DFT results

Within r2SCAN+rVV10, the removal of one surface atom as SiF4(g) on initially clean, siloxane-terminated α-quartz SiO₂(0001) surface after adsorption of 4.9 HF molecules per nm² (1.44 nm² supercell) (remark: not checked against measurements; a rebuilt layer, which a real surface needn't reach; an upper bound) is found to have an energy cost of removal at the easiest site found, with any ligands abstracted from the surface of 6.72 eV.
P substituting for Si at the coincidence interface of C54 TiSi2(001) with Ti-terminated TiN(111) (substituting for Si 1.1 Å from the interface plane, one solute atom per 1.38 nm², matched at 7:19 surface cells, rotated by 4.2°, TiN strained by -3.1% and -3.6%, with a the shortest axis and c the longest) was studied in r2SCAN meta-GGA (remark: not checked against measurements; an idealized interface, with no sites tried inside the TiN; may not be fully relaxed; the host has moments that may be an artifact; the interface was relaxed in a higher electronic state), where its E_seg relative to a substitutional site in bulk TiSi₂ (negative if bound) equals -0.24 eV.
the third transition state in the aqueous cleavage of the Si-N bond of Si(NHSiH3)(NH2)2-NHSiH3 (a cluster model of silicon nitride) by OH⁻ with N(CH3)4⁺ (3 further explicit waters, etchant at 1 mol/L, its parts already together, associative path; at this point: Si-N breaks) was studied in B3LYP-D4/C-PCM, where its Si(central)–N(leaving) bond length equals 2.420 angstrom and its abs(ν_imag) equals 90 cm⁻¹.
Within LAK on r2SCAN geometries, a Zn atom (bonded to 4 O and 1 H; to 4 O without the defect; 1.84 Å from the defect) at interstitial H (charge -1; as H on metal; nearest metals Ga at 1.6 Å, Zn at 1.8 Å, In at 2.5 Å, Zn at 2.7 Å and Ga at 3.1 Å) in non-crystalline In–Ga–Zn oxide with [In]:[Ga]:[Zn] = 4:1:1 (remark: such values missed their lab check; a learned potential made the glass; usually not the lowest form at this charge; includes a lasting rearrangement of the glass) is found to have a ⁶⁷Zn quadrupole coupling C_Q (eQV_zz/h) of -17.8 MHz.